First-principles data

- anosovite-type Ta3N5, vanadium on the Ta site, occupying 8f with 6 N neighbours at an average 2.09 Å: HSE06 hybrid DFT (remark: this method missed its lab check on levels) ZPL (h⁺ capture at q = -1) 1.41 eV, lattice relaxation energy for hole capture by the -1 charge state 0.68 eV, ⟨ħω⟩ (h⁺ capture, initial q = -1) 71 meV, lower bound on the HR factor for hole capture at charge -1 9.6, classical activation energy for non-radiative capture of a hole by the defect with charge -1 0.20 eV, luminescence band maximum for radiative capture of a hole by the defect with charge -1 0.73 eV
- Ru substituting for Al at the Σ9 (221)[1-10] symmetric tilt grain boundary in CsCl-type NiAl, 1.35 solute atoms per nm²: DFT (PBEsol) (remark: not checked against measurements; a lower structure may exist) E_seg at the most stable site vs. the same site type in bulk NiAl (negative if bound) -0.80 eV
- clean InP(001)-(2×4), heterodimer-terminated, reaction GeH4(g) → GeH3* + H* (dissociative adsorption; GeH3 goes to the In atom and H to the P atom) at the two atoms of one dimer (bare In and bare P), 2.77 nm² surface cell: r2SCAN+rVV10 (remark: its k-points omit Γ, so the gap may be too wide) top of the slab's occupied states referenced to vacuum before the step -4.67 eV, energy of the slab's lowest unoccupied state relative to the vacuum level before reaction -3.30 eV
- Ti2AlN in P6_3/mmc, migration of the Re interstitial: optB86b-vdW on r2SCAN geometries (remark: not checked against measurements) migration barrier within the (001) plane 0.69 eV, transition-state solution energy of Re, highest saddle, vs. elemental bulk Re 3.42 eV